Simulation summary

amorphous InGaZnO4, In atom (bonded to 6 O; to 5 O without the defect; 3.87 Å from the defect) at an O vacancy (charge +2; the missing O was bonded to 1 In, 2 Ga and 1 Zn; nearest metals In at 2.3 Å, Zn at 2.3 Å, Ga at 2.4 Å, Ga at 2.7 Å and Ga at 2.9 Å) / LAK on r2SCAN geometries (remark: such values missed their lab check, which had only other elements; a learned potential made the glass; includes a lasting rearrangement of the glass) / ¹¹⁵In quadrupole coupling C_Q (eQV_zz/h): -188 MHz
initially bare Al(111), after adsorbing 4.8 F per nm², removal of one surface atom as AlF(g), 0.83 nm² cell / RPBE//r2SCAN+rVV10 (remark: not checked against measurements; a rebuilt layer, which a real surface needn't reach; an upper bound) / removal energy at the easiest site found, with any ligands taken from the surface: 2.18 eV
*CH<sub>2</sub>CHCCH + *O → *CHCHCCH + *OH on Ir(211) / rev-vdW-DF2 (remark: this method missed its lab check) / ΔE‡ from the separately adsorbed reactants: 1.56 eV
gas-phase reaction Ga(tBu)Cl2 → GaCl2 + tBu / a collision-limit estimate on r2SCAN-D4//PBE0-D3(BJ) (remark: not checked against measurements) / log10 of the upper limit to the high-pressure-limit rate constant (s⁻¹) at 200 °C: -7.1 / log10 of the upper limit to the high-pressure-limit rate constant (s⁻¹) at 300 °C: -2.4 / log10 of the upper limit to the high-pressure-limit rate constant (s⁻¹) at 400 °C: 0.8